Formula & Space group & Method & Remark & Enthalpy of mixing ΔH_mix from the Pm-3m end members SrTiO3 and PbTiO3 [meV per atom] \\
\hline
cubic O6 Pb1 Sr1 Ti2 & Fm-3m & WC & doubtful: it includes the strain energy of another functional's geometry & -0.640 \\